First-principles data

When InRh4Te8 (F-43m) is calculated with r²SCAN+rVV10, the elastic shear modulus is 10.6 GPa, the Young modulus is 30.0 GPa, the ν is 0.41, the ρ_calc is 7.12 g/cm^3, the bulk modulus (K) is 54.7 GPa and the Ranganathan–Ostoja-Starzewski anisotropy index is 0.01.
When Na3Sr2EuSb2As (Amm2) is calculated with r²SCAN+rVV10, the CBM effective mass is 0.28 m₀.